{"formula": "Cd2Hg3Zn2Te7", "sg": "Cm", "case": "bismuth on the tellurium site (Bi_Te) (site 3 of 7), 1 in every 21 substituted", "xc": "DFT (PBEsol)", "calculated energy gap between occupied and unoccupied states [eV]": 0.000}
{"formula": "NbCoSi", "sg": "F-43m", "case": "Fe substituting for Co, 1 in 16", "xc": "HSE06 hybrid DFT", "calculated energy gap between occupied and unoccupied states [eV]": 0.000}
{"formula": "SnGe5Si2", "sg": "Pm", "xc": "vdW-DF3-opt2", "calculated energy gap between occupied and unoccupied states [eV]": 0.000}
{"formula": "Cu3AsS4", "sg": "Pmn21", "case": "Mn substituting for As, 1 in 4", "xc": "DFT (PBEsol)", "calculated energy gap between occupied and unoccupied states [eV]": 0.000}
{"formula": "HgSnSe", "sg": "P3m1", "xc": "DFT (PBEsol)", "calculated energy gap between occupied and unoccupied states [eV]": 0.000}
{"formula": "α-diarsenic tritelluride", "sg": "C2/m", "case": "vanadium on the tellurium site (site 1 of 3), x_V = 8.33%", "xc": "DFT-LDA", "remark": "doubtful: the moment doesn't fit the electron count, so bands are partly filled on this k-mesh", "calculated energy gap between occupied and unoccupied states [eV]": 0.000}
{"formula": "In7P5Sb2", "sg": "Cm", "case": "zinc on the indium site (Zn_In) (site 6 of 7), 1 in every 21 substituted", "xc": "r2SCAN meta-GGA", "calculated energy gap between occupied and unoccupied states [eV]": 0.000}
{"formula": "W3MoSSe7", "sg": "Pm", "case": "neutral Se vacancy (site 6 of 7), 24-atom cell", "xc": "r2SCAN+SOC", "calculated energy gap between occupied and unoccupied states [eV]": 0.186}
{"formula": "zincblende zinc monoxide", "case": "palladium on the zinc site (Pd_Zn), 1 in every 16 substituted", "xc": "HSE06 hybrid DFT", "remark": "doubtful: the cell's symmetry or starting geometry may have kept it from a lower structure", "calculated energy gap between occupied and unoccupied states [eV]": 0.993}
{"formula": "Ga5Al2Sb7", "sg": "P1", "case": "Pb substituting for Ga (site 1 of 3), 1 in 10", "xc": "DFT (PBEsol)", "calculated energy gap between occupied and unoccupied states [eV]": 0.000}
{"formula": "CsRbCdHgSb2", "sg": "P3m1", "case": "neutral hydrogen interstitial (H_i), cell size N_atoms = 24", "xc": "DFT (PBEsol)", "calculated energy gap between occupied and unoccupied states [eV]": 0.000}
{"formula": "magnesium orthovanadate", "sg": "Cmce", "case": "sodium on the vanadium site (Na_V), 1 in every 4 substituted", "xc": "HISS", "calculated energy gap between occupied and unoccupied states [eV]": 3.270, "total spin moment ms of the cell [μ_B]": 4, "maximum site-projected spin moment [μ_B]": 0.844}
{"formula": "In5AlP4Sb2", "sg": "Pmm2", "case": "neutral Sb-on-In antisite (next to 3 P and 1 Sb), 24-atom cell", "xc": "r2SCAN meta-GGA", "calculated energy gap between occupied and unoccupied states [eV]": 0.097}
{"formula": "In6GaP6Sb", "sg": "Cm", "case": "neutral antisite antimony on the indium sublattice (Sb_In) (site 6 of 6), cell size N_atoms = 42", "xc": "HSE06 hybrid DFT", "remark": "doubtful: the run may have ended in a false, metastable or unconverged electronic or spin state", "calculated energy gap between occupied and unoccupied states [eV]": 0.040}
{"formula": "Rb4K2Fe2O5", "sg": "Cm", "case": "Al substituting for Fe (site 1 of 2), 1 in 4", "xc": "DSH", "calculated energy gap between occupied and unoccupied states [eV]": 1.566, "total spin moment ms of the cell [μ_B]": 3, "maximum site-projected spin moment [μ_B]": 3.751}
{"formula": "Cd2Hg2STe3", "sg": "R3m", "xc": "HSE06 hybrid DFT", "calculated energy gap between occupied and unoccupied states [eV]": 0.132}